Calculated properties

otherwise clean (110)-oriented GaP surface, reaction C2H5* → C2H5(g) (desorption of a radical) at a surface Ga atom, adjacent to a bare phosphorus site, in-plane cell area 1.25 nm² by r²SCAN+rVV10 (remark: not checked against measurements) -> E$_{desorption}$ 1.09 eV
ZrSi$_{2}$ (space group Cmcm), Ar diffusing interstitially, in its equilibrium configuration Ar kicks out a host Si atom and occupies its site by r²SCAN+rVV10 on rescaled r²SCAN geometries (remark: not checked against measurements; the small cell strains the saddle, raising its energy; reaching this path from the most stable site may cost more) -> migration energy E$_{m}$ along [100] excluding zero-point energy 0.82 eV, ZPE-corrected migration barrier in the [100] direction (ZPE from r2SCAN) 0.81 eV
monoclinic HfO2 (space group P21/c), La on Hf's site next to Y on Hf's site, charge -1, spin 1/2, about C1 symmetry, nucleus: O with 1 Hf at 2.06 Å, 1 O at 2.13 Å, 1 Y at 2.17 Å and 1 La at 2.30 Å, with the most spin by r²SCAN on HSE06 geometries (remark: this charge is never the stable one; in a test radical the isotropic part was over 25% off the all-electron value) -> isotropic ¹⁷O hyperfine constant A$_{iso}$ -77.8 MHz, anisotropic part b of the ¹⁷O hyperfine interaction (A∥ = a$_{iso}$ + 2b) -83.4 MHz
the reaction CH3CH(CH3)OH* → CH3C(CH3)OH* + H* on Ru(0001) precovered with 1.3 PhEt per nm², 1.59 nm² cell, PhEt: ethylbenzene by RPBE//rev-vdW-DF2 (remark: any barrier to entering the layer is left out) -> TS energy vs. gas-phase reactant 1.30 eV
Ga-Zn-O in the amorphous phase (Ga:Zn at. ratio 1:5), O atom (bonded to 2 Ga and 2 Zn; to 2 Ga and 1 Zn without the defect; 3.68 Å from the defect) at an O vacancy holding one H (charge -1; as H on metal; the missing O was bonded to 1 Ga and 3 Zn; nearest metals Ga at 1.6 Å, Zn at 1.8 Å, Zn at 2.1 Å, Zn at 2.7 Å and Ga at 3.2 Å) by DFT (r2SCAN) (remark: not checked against measurements; a learned potential made the glass; metals trap two of the electrons, and in HSE06 such forms are almost never as stable as charge +1; without the cell's charged background, about 0.2 eV higher per unit of positive charge; with the core hole its sign may differ) -> initial-state O 1s binding energy relative to the average for oxygen in the defect-free film 0.78 eV, initial-state O 1s core-level binding energy shift relative to the same atom in the defect-free structure 0.15 eV
Ga-Zn-O in the amorphous phase (Ga:Zn at. ratio 1:2), Zn atom (neighbours O at 1.96, 2.07 and 2.09 Å; H at 1.82 Å; nearest metal Zn at 2.66 Å; 1.48 Å from the defect) at an O vacancy holding one H (charge 0; as H on metal; the missing O was bonded to 4 Zn; nearest metals Zn at 1.5 Å, Zn at 1.6 Å, Zn at 1.8 Å, Zn at 2.4 Å and Zn at 3.5 Å) by DFT (r2SCAN) (remark: a learned potential made the glass; this form is never the stable one in HSE06) -> l = 0 component of the spin population in the atom's PAW augmentation sphere 0.017 electrons, p-electron spin moment of the atom within its PAW sphere 0.033 electrons, on-site d spin population (PAW sphere) 0.026 electrons
c-Si, Zn-Cr pair ($\mathrm{Zn_{Si}}$–$\mathrm{Cr_{i}}$), charge 0, spin 2, about Cs symmetry, nucleus: Si with 4 Si at 2.33 to 2.41 Å and 1 Cr at 2.55 Å, 2.55 Å from the atom with the most spin by PBEsol on HSE06 geometries -> spin density integrated over the atom's Voronoi cell 0.085 electrons
CH$_{2}$CHCH$_{2}$-precovered Ir(111) (2.9 CH$_{2}$CHCH$_{2}$ per nm²) with adsorbed CH$_{3}$CH$_{2}$OH, slab cell with a surface area of 1.03 nm² by RPBE//rev-vdW-DF2 (remark: the same calculation in rev-vdW-DF2 missed its lab check on clean surfaces) -> E$_{ads}$ (negative if bound) 0.37 eV